formula; symmetry; case; theory; remark; hole mass (harmonic mean over directions) [m_e]
O3RuTi; R3c; -; EV93; -; 1.109
H8NC3Cl; P21/c; +2.4% uniaxial strain along [010], other dimensions held; r²SCAN; -; 3.477
magnesium orthogermanate; Imma; -; r²SCAN; doubtful; 2.424
B4C4CaSr; P4/nbm; -; MVS; doubtful; 0.718